Calculated properties

Q: What does r2SCAN shifted to the HSE06 gap give for K4Ru(NO2)6 [R-3]?
A: The onset of direct absorption at 1 per μm is 4.06 eV, the calculated onset above band gap is 0.00 eV, the onset of direct absorption at 10 per μm is 4.08 eV, the direct absorption at 589 nm is 0.00 per μm and the efficiency of an ideal solar cell 0.5 μm thick by direct absorption is 0.0 %.

Task: estimate the DFT-r2SCAN result for LaNi$_{5}$B$_{2}$ [Immm, No. 71].
Answer: electrons per atom (filled shells, La 5d) 2.4, band centre from the Fermi level (filled shells, La 5d) -3.20 eV, electrons per atom (filled shells, La 4f) 0.2, band centre from the Fermi level (filled shells, La 4f) -2.20 eV, electrons per atom (filled shells, Ni 3d) 8.8 and band centre from the Fermi level (filled shells, Ni 3d) -2.23 eV

Task: estimate the DFT-r2SCAN result for Ta$_{4}$Mo [I4/mmm, No. 139].
Answer: electrons per atom (filled shells, Ta 5d) 4.0, band centre from the Fermi level (filled shells, Ta 5d) -1.80 eV, electrons per atom (filled shells, Mo 4d) 5.4 and band centre from the Fermi level (filled shells, Mo 4d) -1.91 eV

Task: estimate the DFT-r2SCAN result for Ti$_{3}$NiSi$_{3}$ [C2/m, No. 12].
Answer: elastic constant (C11) 268 GPa, elastic constant (C12) 137 GPa, elastic constant (C13) 112 GPa, elastic constant (C22) 228 GPa, elastic constant (C23) 115 GPa and elastic constant (C33) 267 GPa

Q: What does DFT-r2SCAN give for La$_{3}$Co$_{4}$Ge$_{4}$ [I$\bar{4}$3m, No. 217]?
A: The electrons per atom (filled shells, Ge 4s) is 1.4, the band centre from the Fermi level (filled shells, Ge 4s) is -8.93 eV, the electrons per atom (filled shells, Ge 4p) is 2.9 and the band centre from the Fermi level (filled shells, Ge 4p) is -2.94 eV.

Task: estimate the DFT-r2SCAN result for RbYZnSe$_{3}$ [Cmcm, No. 63].
Answer: r2SCAN gap without the coupling 2.58 eV

Q: What does DFT-r2SCAN give for FeNi$_{6}$Ag [P4/mmm, No. 123]?
A: The mean interband ε2 from 800 to 2500 nm is 40.

Q: What does DFT-r2SCAN give for Sr$_{2}$Ca$_{2}$Cu$_{3}$GaO$_{9}$ [Ima2, No. 46]?
A: The plasma frequency is 2.60 eV, the rms Fermi velocity is 4.35 ×10⁵ m/s, the resistivity times mean free path is 34.1 ×10⁻¹⁶ Ω m², the lowest plasma frequency is 0.31 eV, the highest plasma frequency is 3.18 eV and the resistivity times mean free path along best axis is 23.0 ×10⁻¹⁶ Ω m².

Q: What does r2SCAN+rVV10 shifted to the HSE06 gap give for Cs$_{4}$V$_{2}$S$_{7}$ [C2/m, No. 12]?
A: The calculated onset above band gap is 0.03 eV, the onset of direct absorption at 10 per μm is 2.27 eV, the direct absorption at 589 nm is 2.2 per μm and the efficiency of an ideal solar cell 0.5 μm thick by direct absorption is 20.9 %.

Q: What does r2SCAN+rVV10 give for vacancy-ordered double perovskite rubidium hexaiodoplatinate?
A: The distance to the next valence band is 0.00 eV.

Task: estimate the r2SCAN with spin–orbit coupling result for lutetium hydroxide [R$\bar{3}$, No. 148].
Answer: valence spin splitting 0.00 meV, valence spin splitting coefficient α 0.00 eV Å, conduction spin splitting 0.00 meV and conduction spin splitting coefficient α 0.00 eV Å

Q: What does r2SCAN+U give for Mn$_{2}$P$_{3}$O$_{10}$ [P$\bar{1}$, No. 2]?
A: The hole mass (at 16° from [11−1]) is 3.5 m_e, the hole mass (at 23° from [1−11]) is 9.6 m_e and the hole mass (at 16° from [1−1−1]) is 27 m_e.

Q: What does DFT-r2SCAN give for Ca2SnIrO6 [P21/c]?
A: The field gradient Vzz (Ca) is -2.59 ×10²¹ V/m², the field gradient's asymmetry (Ca) is 0.01, the quadrupole coupling size (Ca) is 2.56 MHz, the highest NQR line (Ca) is 0.548 MHz, the field gradient Vzz (Sn) is -4.11 ×10²¹ V/m² and the field gradient's asymmetry (Sn) is 0.82.

Q: What does r2SCAN+rVV10 give for C$_{14}$H$_{12}$CdO$_{8}$S [P2/c, No. 13]?
A: The bulk over shear modulus is 2.95, the longitudinal sound speed is 3.59 km/s, the transverse sound speed is 1.74 km/s, the mean sound speed is 1.95 km/s, the Debye temperature is 269 K and the minimum lattice thermal conductivity is 0.84 W/(m K).

Task: estimate the r2SCAN+U result for CsVOF$_{3}$ [Pbam, No. 55].
Answer: quadrupole coupling size (V) 5.83 MHz, highest NQR line (V) 1.24 MHz, field gradient Vzz (O) -2.40 ×10²¹ V/m², field gradient's asymmetry (O) 0.51, quadrupole coupling size (O) 1.49 MHz and highest NQR line (O) 0.426 MHz

Q: What does DFT-r2SCAN give for Ti$_{3}$Ir$_{3}$Ge$_{2}$Si [P$\bar{6}$2m, No. 189]?
A: The plasma frequency is 2.40 eV, the rms Fermi velocity is 1.86 ×10⁵ m/s, the resistivity times mean free path is 18.1 ×10⁻¹⁶ Ω m², the lowest plasma frequency is 1.75 eV, the highest plasma frequency is 3.34 eV and the resistivity times mean free path along best axis is 10.2 ×10⁻¹⁶ Ω m².